Calculated properties

| Compound | Symmetry | Case | Functional | Remark | Result |
|---|---|---|---|---|---|
| Zn2SnO4 | P4122 | B on O's site, on the 8d site with 2 Zn + 2 Sn neighbours at a mean 2.11 Å, in the growth that favours it most, with chemical potentials relative to the elements of -2.44 eV for B and -2.81 eV for O | r2SCAN with HSE06 band edges | a lower state may be missing; not checked against measurements | formation energy in the +3 charge state with the Fermi level at the valence band maximum -3.77 eV; defect formation energy E^f for a mid-gap Fermi level 1.14 eV |
| BiSbTe$_3$ | No. 10 | substitutional Ca impurity at the Sb site (Ca$_{Sb}$), an ordered alloy, in the growth that favours it most, with chemical potentials relative to the elements of -3.83 eV for Ca and -0.33 eV for Sb | r2SCAN+rVV10 with HSE06 band edges | an unsure finite-size correction; not checked against measurements | formation energy in the -1 charge state with the Fermi level at the valence band maximum 0.54 eV; defect formation energy E^f for a mid-gap Fermi level 0.24 eV |
| ordered AlSb$_{0.75}$As$_{0.25}$ | No. 215 | substitutional Ni impurity at the Al site (Ni$_{Al}$), an ordered alloy, in the growth that favours it most, with chemical potentials relative to the elements of -0.86 eV for Ni and -0.48 eV for Al | r2SCAN+rVV10 with HSE06 band edges | the defect may not keep this charge in a larger cell; not checked against measurements | formation energy in the +2 charge state with the Fermi level at the valence band maximum 3.09 eV |
| ordered Sc$_{0.125}$Al$_{0.875}$N | No. 8 | substitutional Ir impurity at the Sc site (Ir$_{Sc}$), an ordered alloy, with the pure elements as reservoirs | HSE06 | a hybrid suits this metal reservoir poorly; not checked against measurements | formation energy in the -2 charge state with the Fermi level at the valence band maximum 15.01 eV; formation energy in the -3 charge state with the Fermi level at the valence band maximum 20.12 eV; formation energy in the -4 charge state with the Fermi level at the valence band maximum 25.41 eV |
| YAG (yttrium aluminum garnet) | No. 230 | substitutional Ce impurity at the Al site (Ce$_{Al}$), on the 16a site with 6 O neighbours at a mean 1.92 Å, with chemical potentials relative to the elements of 0 eV for Ce and 0 eV for Al | r2SCAN with HSE06 band edges | not converged with the cell's size; not checked against measurements | formation energy in the +1 charge state with the Fermi level at the valence band maximum -2.41 eV; formation energy in the 0 charge state with the Fermi level at the valence band maximum 1.57 eV; formation energy in the -1 charge state with the Fermi level at the valence band maximum 8.03 eV; defect formation energy E^f for a mid-gap Fermi level 0.72 eV |
| rhombohedral yttrium oxide fluoride | No. 166 | substitutional vanadium impurity at the Y site, in the growth that favours it most, with chemical potentials relative to the elements of -0.57 eV for V and -3.81 eV for Y | r2SCAN with HSE06 band edges | not checked against measurements | formation energy in the +2 charge state with the Fermi level at the valence band maximum -4.39 eV; formation energy in the +1 charge state with the Fermi level at the valence band maximum -1.92 eV; formation energy in the 0 charge state with the Fermi level at the valence band maximum 1.26 eV; formation energy in the -1 charge state with the Fermi level at the valence band maximum 6.12 eV; formation energy in the -2 charge state with the Fermi level at the valence band maximum 12.12 eV; formation energy in the -3 charge state with the Fermi level at the valence band maximum 18.44 eV |
| hafnium orthosilicate (HfSiO$_4$) | No. 141 | substitutional Sc impurity at the Hf site (Sc$_{Hf}$), in the growth that favours it most, with chemical potentials relative to the elements of -8.22 eV for Sc and -9.45 eV for Hf | r2SCAN with HSE06 band edges + a polaron self-interaction correction | not checked against measurements | formation energy in the 0 charge state with the Fermi level at the valence band maximum 2.14 eV |
| ordered GeSe$_{0.25}$S$_{0.75}$ | No. 2 | substitutional As impurity at the S site (As$_{S}$), an ordered alloy, on the 2i site with 3 Ge neighbours at a mean 2.44 Å, in the growth that favours it most, with chemical potentials relative to the elements of -0.16 eV for As and -0.6 eV for S | r2SCAN+rVV10 with HSE06 band edges | not checked against measurements | formation energy in the +1 charge state with the Fermi level at the valence band maximum 1.16 eV; formation energy in the 0 charge state with the Fermi level at the valence band maximum 1.28 eV; formation energy in the -1 charge state with the Fermi level at the valence band maximum 1.38 eV; defect formation energy E^f for a mid-gap Fermi level 0.57 eV |
| zircon-type ZrSiO$_4$ | - | substitutional Pd impurity at the Si site (Pd$_{Si}$), in the growth that favours it most, with chemical potentials relative to the elements of -0.08 eV for Pd and -7.11 eV for Si | r2SCAN with HSE06 band edges | not converged with the cell's size; an unsure finite-size correction; not checked against measurements | formation energy in the -4 charge state with the Fermi level at the valence band maximum 20.46 eV |
| ordered Ga$_{0.125}$Al$_{0.875}$N | No. 8 | substitutional Sr impurity at the Ga site (Sr$_{Ga}$), an ordered alloy, in the growth that favours it most, with chemical potentials relative to the elements of -1.28 eV for Sr and -0.27 eV for Ga | r2SCAN with HSE06 band edges + a polaron self-interaction correction | not converged with the cell's size; not checked against measurements | formation energy in the 0 charge state with the Fermi level at the valence band maximum 5.11 eV |
| lead zirconium oxide (PbZrO$_3$) | No. 55 | Co interstitial (Co$_{i}$), in the growth that favours it most, with chemical potentials relative to the elements of 0 eV for Co | r2SCAN with HSE06 band edges | a lower state may be missing; not checked against measurements | formation energy in the +4 charge state with the Fermi level at the valence band maximum -4.68 eV; formation energy in the +3 charge state with the Fermi level at the valence band maximum -4.15 eV; formation energy in the +2 charge state with the Fermi level at the valence band maximum -2.78 eV; formation energy in the +1 charge state with the Fermi level at the valence band maximum -0.56 eV; formation energy in the 0 charge state with the Fermi level at the valence band maximum 2.46 eV; formation energy in the -1 charge state with the Fermi level at the valence band maximum 5.67 eV |
| GaAlSb2 | P-4m2 | interstitial Cu, an ordered alloy, in the growth that favours it most, with chemical potentials relative to the elements of -0.11 eV for Cu | r2SCAN+rVV10 with HSE06 band edges + a hydrogenic model with r2SCAN's band mass | a lower state may be missing; not converged with the cell's size; not checked against measurements | formation energy in the 0 charge state with the Fermi level at the valence band maximum 1.96 eV |
| Mg3CdTe4 | P-43m | Ru on Mg's site, an ordered alloy, in the growth that favours it most, with chemical potentials relative to the elements of 0 eV for Ru and -1.44 eV for Mg | r2SCAN+rVV10 with HSE06 band edges | an unsure finite-size correction; not checked against measurements | formation energy in the +3 charge state with the Fermi level at the valence band maximum 1.80 eV |
| hexagonal cadmium(II) selenide | - | Pt interstitial (Pt$_{i}$), in the growth that favours it most, with chemical potentials relative to the elements of -0.08 eV for Pt | r2SCAN+rVV10 with HSE06 band edges | a lower state may be missing; an unsure finite-size correction; not checked against measurements | formation energy in the +4 charge state with the Fermi level at the valence band maximum 1.64 eV |
| ordered In$_{0.5}$Al$_{0.5}$P | No. 115 | substitutional Bi impurity at the In site (Bi$_{In}$), in the growth that favours it most, with chemical potentials relative to the elements of 0 eV for Bi and -0.76 eV for In | r2SCAN with HSE06 band edges | not checked against measurements | formation energy in the +2 charge state with the Fermi level at the valence band maximum 0.17 eV; formation energy in the +1 charge state with the Fermi level at the valence band maximum 0.55 eV; formation energy in the 0 charge state with the Fermi level at the valence band maximum 1.50 eV; defect formation energy E^f for a mid-gap Fermi level 1.50 eV |
| ordered Ga0.875Al0.125As | F-43m | Br replacing As, ordered alloy, 16e site, 4 Ga neighbours at a mean 2.46 Å, most favourable growth conditions, Δμ_Br = -1.56 eV and Δμ_As = -0.9 eV relative to the elements | r2SCAN with HSE06 band edges + a hydrogenic model with r2SCAN's band mass | not checked against measurements | formation energy in the +1 charge state with the Fermi level at the valence band maximum 1.86 eV; formation energy in the 0 charge state with the Fermi level at the valence band maximum 3.33 eV |
| beta-trisilicon tetranitride | - | substitutional Ba impurity at the Si site (Ba$_{Si}$), with the pure elements as reservoirs | HSE06 | not checked against measurements | formation energy in the +1 charge state with the Fermi level at the valence band maximum 8.00 eV; formation energy in the 0 charge state with the Fermi level at the valence band maximum 8.53 eV |
| α-GeSe | Pnma | Sr on Ge's site, in the growth that favours it most, with chemical potentials relative to the elements of -4.48 eV for Sr and 0 eV for Ge | r2SCAN+rVV10 with HSE06 band edges | not checked against measurements | formation energy in the 0 charge state with the Fermi level at the valence band maximum 0.68 eV; defect formation energy E^f for a mid-gap Fermi level 0.68 eV |
| ordered Ga$_{0.25}$Al$_{0.75}$P | No. 215 | substitutional Pt impurity at the Al site (Pt$_{Al}$), an ordered alloy, with the pure elements as reservoirs | HSE06 | a hybrid suits this metal reservoir poorly; not checked against measurements | formation energy in the -2 charge state with the Fermi level at the valence band maximum 5.63 eV |
| ordered Mg$_{0.125}$Zn$_{0.875}$Se | No. 216 | substitutional Ge impurity at the Zn site (Ge$_{Zn}$), an ordered alloy, on the 4b site with 4 Se neighbours at a mean 2.47 Å, in the growth that favours it most, with chemical potentials relative to the elements of 0 eV for Ge and -1.18 eV for Zn | r2SCAN with HSE06 band edges | not checked against measurements | formation energy in the +2 charge state with the Fermi level at the valence band maximum -1.06 eV; formation energy in the +1 charge state with the Fermi level at the valence band maximum -0.11 eV; formation energy in the 0 charge state with the Fermi level at the valence band maximum 1.18 eV; defect formation energy E^f for a mid-gap Fermi level 1.14 eV |
| zinc(II) selenide (ZnSe) | - | substitutional Nb impurity at the Zn site (Nb$_{Zn}$), in the growth that favours it most, with chemical potentials relative to the elements of -0.35 eV for Nb and -0.17 eV for Zn | r2SCAN with HSE06 band edges | not checked against measurements | formation energy in the +2 charge state with the Fermi level at the valence band maximum -0.03 eV; formation energy in the +1 charge state with the Fermi level at the valence band maximum 0.46 eV; formation energy in the 0 charge state with the Fermi level at the valence band maximum 2.68 eV; defect formation energy E^f for a mid-gap Fermi level 1.67 eV |
| ζ-niobia | - | substitutional Co impurity at the Nb site (Co$_{Nb}$), in the growth that favours it most, with chemical potentials relative to the elements of -1.77 eV for Co and -7.36 eV for Nb | r2SCAN with HSE06 band edges | not checked against measurements | formation energy in the +5 charge state with the Fermi level at the valence band maximum -1.95 eV; formation energy in the +4 charge state with the Fermi level at the valence band maximum -0.95 eV; formation energy in the +3 charge state with the Fermi level at the valence band maximum -0.25 eV; formation energy in the +2 charge state with the Fermi level at the valence band maximum 1.07 eV; formation energy in the +1 charge state with the Fermi level at the valence band maximum 2.08 eV; formation energy in the 0 charge state with the Fermi level at the valence band maximum 3.26 eV |
| ordered Mg$_{0.25}$Zn$_{0.75}$Se | No. 215 | substitutional Co impurity at the Zn site (Co$_{Zn}$), an ordered alloy, in the growth that favours it most, with chemical potentials relative to the elements of 0 eV for Co and -1.05 eV for Zn | r2SCAN with HSE06 band edges | not converged with the cell's size; not checked against measurements | formation energy in the +1 charge state with the Fermi level at the valence band maximum 0.04 eV |
| rhombohedral bismuth(III) telluride | No. 166 | Ta interstitial (Ta$_{i}$), in the growth that favours it most, with chemical potentials relative to the elements of -0.38 eV for Ta | r2SCAN+rVV10 with HSE06 band edges | a lower state may be missing; an unsure finite-size correction; not checked against measurements | formation energy in the +5 charge state with the Fermi level at the valence band maximum 0.15 eV |